Simulation summary

Q: What does PET-OMat-S (machine-learned potential) give for Os2Au5Si (space group #55)?
A: The ΔEf is 0.29 eV per atom.

Q: What does GGA-PBEsol give for Ti8MoWRh6 (space group #139)?
A: The ΔEf is -0.62 eV per atom.

Q: What does MACE-MPA-0 (machine-learned potential) give for HfTiSi2O8 (space group #143)?
A: The ΔEf is -3.12 eV per atom.

Task: estimate the TM result for Sc3VRu4 (space group #166) (remark: doubtful: it includes the strain energy of another functional's geometry).
Answer: ΔEf -0.46 eV per atom

Q: What does GGA-PBEsol give for AgCu4In3 (space group P3m1)?
A: The ΔEf is 0.20 eV per atom.

Q: What does PET-OMAD-S (machine-learned potential) give for Cd2Sn2STe3 (space group #47)?
A: The ΔEf is -0.32 eV per atom.

Task: estimate the MACE-MPA-0 (machine-learned potential) result for Y8AsPS4 (space group #38).
Answer: ΔEf -1.58 eV per atom

Q: What does RPA@PBEsol give for Mn2RhN (space group P-6m2) (remark: doubtful: it includes the strain energy of another functional's geometry)?
A: The ΔEf is -0.20 eV per atom.